DFT results

oxygen vacancy (V_O) close to the interface between amorphous La2O3 and amorphous HfO2, distance to interface 1 = 1.3 Å, in a-HfO2, nearest neighbors 3 × Hf, 1 × La
functional: DFT-r2SCAN
remark: one site in one model; the glass itself may hold the carrier; the defect moves or rebonds away from this site; a lower structure may be missing; the same calculation in HSE06 missed its lab check
+2/0 trap level above the valence band edge of amorphous La2O3: 3.25 eV

oxygen vacancy (V_O) close to the interface between amorphous La2O3 and amorphous SiO2, 6.1 angstroms inside the La2O3 (amorphous) from interface 1
functional: HISS
remark: one site in one model; a nearby site is lower; a lower state of another sort isn't counted; includes a wider rearrangement of the stack; a lower structure may be missing; the same calculation in HSE06 missed its lab check
+2/+1 trap level above the valence band edge of amorphous La2O3: 3.75 eV